DFT results

1. clean monoclinic HfO2(-111) surface, one impact of a neutral 25 eV Ar atom, incident along the normal, aimed at a point 0.1 Å from the highest atom, which is O, on a line that passes 0.10 Å from O at the top and 1.82 Å from Hf 0.9 Å below the top, slab at 0 K: r2SCAN+rVV10 on r2SCAN geometries (remark: not checked against measurements; one trajectory, not a mean) lasting energy change (of the relaxed slab and whatever left it, at rest, over the untouched slab and the free projectile) 1.79 eV
2. bare Si(100)-p(2×2) surface with asymmetric dimers, one impact of a neutral 25 eV Ar atom, normal impact on a slab at 0 K, aimed 0.1 Å away from the topmost Si, with a top Si atom 0.10 Å off the incident axis and another Si, 1.4 Å deep, 1.82 Å off it: PBEsol on r2SCAN geometries (remark: not checked against measurements; one trajectory, not a mean) lasting energy change (of the relaxed slab and whatever left it, at rest, over the untouched slab and the free projectile) 1.81 eV
3. rearranged form of amorphous SiO2 with F, one impact of a neutral 25 eV Ar atom, incident along the normal, aimed at a point 0.1 Å from the middle of the widest gap between the top atoms, on a line that passes 1.84 Å from F 0.5 Å below the top and 1.56 Å from O 1.2 Å below the top, slab at 0 K: r²SCAN (remark: not checked against measurements; one trajectory, not a mean; a learned potential made the glass) lasting energy change (of the relaxed slab and whatever left it, at rest, over the untouched slab and the free projectile) 4.83 eV
4. Si0.5Ge0.5(100)-(2×1), with one Cl on each dimer atom, one impact of a neutral 25 eV Ar atom, incident along the normal, aimed at a point 0.1 Å from the highest atom, which is Cl, on a line that passes 0.10 Å from Cl 2.0 Å above the top and 0.75 Å from Ge at the top, slab at 0 K: r²SCAN (remark: not checked against measurements; one trajectory, not a mean) lasting energy change (of the relaxed slab and whatever left it, at rest, over the untouched slab and the free projectile) 6.37 eV
5. initially bare Cu(111), after adding 9.1 Cl per nm², one impact of a neutral 50 eV Ar atom, incident along the normal, aimed at a point 0.1 Å from the middle of the widest gap between the top atoms, on a line that passes 0.09 Å from Cu 0.5 Å below the top and 1.39 Å from Cu 2.5 Å below the top, slab at 0 K: RPBE on r2SCAN geometries (remark: not checked against measurements; the pseudopotentials make the closest collision's repulsion too high; collision chains can meet their periodic images in this cell; one trajectory, not a mean) lasting energy change (of the relaxed slab and whatever left it, at rest, over the untouched slab and the free projectile) 4.38 eV
6. W(100) without adsorbates, one impact of a neutral 15 eV He atom, incident along the normal, on a line that passes 1.21 Å from W at the top and 1.58 Å from W at the top, slab at 0 K: RPBE on r2SCAN geometries (remark: not checked against measurements; one trajectory, not a mean; too near zero to tell its sign) lasting energy change (of the relaxed slab and whatever left it, at rest, over the untouched slab and the free projectile) 0.00 eV